Calculated properties

compound, space group, case, method, remark, formation energy [eV]
Hf5TiCN5, "Pm, No. 6", "neutral vacancy on the N sublattice (V_N) (site 3 of 5), supercell size: 24 atoms, reference: pure elements", HSE06, doubtful: it includes the strain energy of another functional's geometry, 3.00
Ag6InGa8, "R-3, No. 148", "neutral Ag-on-Ga antisite defect (Ag_Ga) (9-fold site), supercell size: 30 atoms, reference: pure elements", PET-MAD-S 1.6 (machine-learned potential), -, -0.02
HfMo2N3, "P6322, No. 182", "neutral O interstitial defect (O_i), supercell size: 36 atoms, reference: pure elements", PBEsol, -, 2.64
Mo3SnS5Se3, "P3m1, No. 156", "neutral Sn-on-S antisite defect (Sn_S) (site 1 of 5), supercell size: 36 atoms, reference: pure elements", r2SCAN+rVV10, -, 3.08
ordered LaPd2In0.5Al1.5, "C222, No. 21", "neutral vacancy on the Al sublattice (V_Al) (5-fold site), supercell size: 30 atoms, reference: pure elements", HSE06, doubtful: it includes the strain energy of another functional's geometry, 1.87
Ti3SiO8, "Cm, No. 8", "neutral vacancy on the Ti sublattice (V_Ti) (5-fold site), supercell size: 36 atoms, reference: pure elements", r2SCAN, -, 15.41
Zr3InB, "Pm-3m, No. 221", "neutral vacancy on the B sublattice (V_B), supercell size: 35 atoms, reference: pure elements", r2SCAN, -, 1.86
CrMn2C, Cmcm, "neutral Mn vacancy, 24-atom cell, from the pure elements", r2SCAN, -, 1.49
Ga6NP3As2, "Pm, No. 6", "neutral Ga-on-P antisite defect (Ga_P) (site 3 of 3), supercell size: 24 atoms, reference: pure elements", r2SCAN+D3(BJ), doubtful, 2.24
Mn3Co4Al, "I4/mmm, No. 139", "neutral Mn-on-Co antisite defect (Mn_Co), supercell size: 32 atoms, reference: pure elements", r2SCAN, -, 0.99
Y3SeS2, "P-3m1, No. 164", "neutral N interstitial defect (N_i), supercell size: 24 atoms, reference: pure elements", PBEsol, -, -0.42
In3Ga4As2Sb5, "P1, No. 1", "neutral vacancy on the Sb sublattice (V_Sb) (site 4 of 5), supercell size: 28 atoms, reference: pure elements", WC, doubtful: it includes the strain energy of another functional's geometry, 2.32
Cd6S5Se, "Pmmm, No. 47", "neutral interstitial Cd (Cd_i), supercell size: 24 atoms, reference: pure elements", HSE06, doubtful: it includes the strain energy of another functional's geometry, 2.79
Ge6SSe4Te, "P3m1, No. 156", "neutral S-on-Se antisite defect (S_Se) (site 4 of 4), supercell size: 36 atoms, reference: pure elements", LDA, doubtful: it includes the strain energy of another functional's geometry, -0.25
Pd14InSb, "P4/mmm, No. 123", "neutral In-on-Pd antisite defect (In_Pd) (site 4 of 5), supercell size: 32 atoms, reference: pure elements", HSE06, doubtful: it includes the strain energy of another functional's geometry, -2.56
MgRuAs, P-62m, "neutral Ru vacancy, 54-atom cell, from the pure elements", r2SCAN, -, 0.90
Ba2IrCu, "R3m, No. 160", "neutral vacancy on the Ir sublattice (V_Ir), supercell size: 28 atoms, reference: pure elements", PET-OMat-S (machine-learned potential), -, 0.30
MgRuIrSn, "F-43m, No. 216", "neutral Ru-on-Mg antisite defect (Ru_Mg), supercell size: 32 atoms, reference: pure elements", MS1, doubtful: it includes the strain energy of another functional's geometry, 1.98
Co7Ni5, "Pmm2, No. 25", "neutral vacancy on the Co sublattice (V_Co) (site 5 of 5), 36-site supercell, μ_Co at the Co-rich limit", PBEsol, -, 1.96
ScAsS, "P4/nmm, No. 129", "neutral vacancy on the Sc sublattice (V_Sc), supercell size: 48 atoms, reference: pure elements", PBEsol, doubtful, 6.34
MgZn5S3Te3, P3m1, "neutral Te vacancy (site 3 of 3), 36-atom cell, from the pure elements", HSE06, doubtful: it includes the strain energy of another functional's geometry, 2.35
ordered Cs1.5K0.5S, "P-4m2, No. 115", "neutral Cs-on-K antisite defect (Cs_K), supercell size: 24 atoms, reference: pure elements", r2SCAN+rVV10, -, -0.15
Ti2PtNiSi2, "R3m, No. 160", "neutral vacancy on the Ti sublattice (V_Ti) (10-fold site), supercell size: 24 atoms, reference: pure elements", r2SCAN, -, 4.79
In2Al3PAs4, R3m, "neutral As vacancy (next to 4 In), 40-atom cell, from the pure elements", r2SCAN, doubtful, 2.54